- scheelite-type rubidium perrhenate, holes: HSE06 + spin-orbit coupling (remark: The holes are so heavy that they may hop rather than move in bands, which the calculation assumes) Seebeck coefficient at 300 K (doping 1e+18 per cm³) 799 μV/K, Seebeck coefficient at 300 K (doping 1e+19 per cm³) 600 μV/K, Seebeck coefficient at 300 K (doping 1e+20 per cm³) 403 μV/K, Seebeck coefficient at 300 K (doping 1e+21 per cm³) 215 μV/K
- monoclinic BaBi₂F₈ [C2/m], electrons: r2SCAN + spin-orbit coupling Seebeck coefficient at 300 K (doping 1e+18 per cm³) -711 μV/K, Seebeck coefficient at 300 K (doping 1e+19 per cm³) -512 μV/K, Seebeck coefficient at 300 K (doping 1e+20 per cm³) -315 μV/K, Seebeck coefficient at 300 K (doping 1e+21 per cm³) -126 μV/K
- monoclinic calcium peroxide (CaO₂) [C2/c], electrons: r2SCAN + spin-orbit coupling Seebeck coefficient at 300 K (doping 1e+18 per cm³) -775 μV/K, Seebeck coefficient at 300 K (doping 1e+19 per cm³) -577 μV/K, Seebeck coefficient at 300 K (doping 1e+20 per cm³) -379 μV/K, Seebeck coefficient at 300 K (doping 1e+21 per cm³) -186 μV/K
- AgCuCdSiSe4 [I-4], holes: r2SCAN + spin-orbit coupling (remark: The undoped crystal's own electrons and holes change the coefficient by 10 μV/K or more up to 10¹⁸ per cm³ at 600 K and up to 10¹⁹ at 900 K, and the second set's often at heavier doping and lower temperature too. Those values, of which some even have their sign reversed, hang on the gap, and on giving electrons and holes the same relaxation time. r2SCAN usually makes a gap too narrow. HSE06 gives these bands a gap of 1.32 eV) Seebeck coefficient at 300 K (doping 1e+18 per cm³) 538 μV/K, Seebeck coefficient at 300 K (doping 1e+19 per cm³) 348 μV/K, Seebeck coefficient at 300 K (doping 1e+20 per cm³) 186 μV/K, Seebeck coefficient at 300 K (doping 1e+21 per cm³) 96 μV/K
- monoclinic Sr₂(CN₂)Cl₂ [C2/m], holes: HSE06 + spin-orbit coupling Seebeck coefficient at 300 K (doping 1e+18 per cm³) 733 μV/K, Seebeck coefficient at 300 K (doping 1e+19 per cm³) 534 μV/K, Seebeck coefficient at 300 K (doping 1e+20 per cm³) 340 μV/K, Seebeck coefficient at 300 K (doping 1e+21 per cm³) 171 μV/K
- trigonal K₂PtC₂ [P-3m1], holes: HSE06 + spin-orbit coupling Seebeck coefficient at 300 K (doping 1e+18 per cm³) 689 μV/K, Seebeck coefficient at 300 K (doping 1e+19 per cm³) 490 μV/K, Seebeck coefficient at 300 K (doping 1e+20 per cm³) 292 μV/K, Seebeck coefficient at 300 K (doping 1e+21 per cm³) 90 μV/K
- 2H-YCuO₂, holes: r2SCAN + spin-orbit coupling Seebeck coefficient at 300 K (doping 1e+18 per cm³) 817 μV/K, Seebeck coefficient at 300 K (doping 1e+19 per cm³) 618 μV/K, Seebeck coefficient at 300 K (doping 1e+20 per cm³) 421 μV/K, Seebeck coefficient at 300 K (doping 1e+21 per cm³) 225 μV/K
- hexagonal BaZnSi [P6₃/mmc], holes: r2SCAN + spin-orbit coupling (remark: The undoped crystal's own electrons and holes change the coefficient by 10 μV/K or more up to 10²¹ per cm³ at 300 K, up to 10²¹ at 600 K and up to 10²¹ at 900 K, and the second set's often at heavier doping and lower temperature too. Those values, of which some even have their sign reversed, hang on the overlap, and on giving electrons and holes the same relaxation time. r2SCAN can close a real gap. HSE06 gives these bands no gap) Seebeck coefficient at 300 K (doping 1e+18 per cm³) -2 μV/K, Seebeck coefficient at 300 K (doping 1e+19 per cm³) -2 μV/K, Seebeck coefficient at 300 K (doping 1e+20 per cm³) -2 μV/K, Seebeck coefficient at 300 K (doping 1e+21 per cm³) 4 μV/K